Simulation summary

YLa2Al in I-4m2, No. 119 / HSE06 hybrid DFT / theoretical band gap 0.0 eV
Na3K3Sb2AsH3 in R3, No. 146 / optB88-vdW (remark: doubtful: it includes the strain energy of another functional's geometry) / energy of formation -0.4 eV per atom
TaCu2 in P63/mmc / HSE06 hybrid DFT / theoretical band gap 0.0 eV
In2MnSnS4 in I-42m / r2SCAN+rVV10 / volume 24 Å³ per atom
hexagonal delafossite CuScO2, under uniaxial strain of +2% in the [0001] direction, other dimensions fixed / GGA-PBEsol / uniaxial stress, positive in tension 7.477 GPa
TaAuO3 in R-3c, No. 167 / GGA-PBEsol / hole mass (harmonic mean over directions) 1.107 m_e / shear modulus (Hill average) 61.84 GPa / Young's modulus (Hill average) 170.0 GPa / elastic constant C11 317.0 GPa / elastic constant C12 171.6 GPa
Ir5Nb in Cmmm, No. 65 / GGA-PBEsol / bulk modulus 353 GPa
ordered RuRh2In2.5Ga0.5 in I4mm, No. 107, [110] axis strained uniaxially by +1% / SCAN+rVV10 / theoretical band gap 0.0 eV